{"formula": "Ir6Zn3AlGa2", "sg": "Immm, No. 71", "xc": "r2SCAN", "average bond length from Al to its 8 closest atoms [Å]": 2.601}